| formula | space group | method | volume-normalized absorption cross section of a small nanosphere in water (400–700 nm) [μm²/μm³] | volume-normalized absorption cross section of a small nanosphere in water (700–1350 nm) [μm²/μm³] |
|---|---|---|---|---|
| Al₃Au₂NiScZr₂ | No. 38 | r2SCAN | 15 | 5.2 |
| Pt₃Sr₂Zn₄ | No. 64 | r2SCAN | 20 | 5.6 |